Calculations on Ta substituting for Al in ScAlO3 perovskite in Pnma (1 in 8) with HSE06 hybrid DFT yield a computed maximum bandgap in the neighbourhood of the Fermi energy of 4.130 eV, a computed E_LUMO − E_HOMO of 1.746 eV and a total spin moment m_s of the cell of 2 μ_B.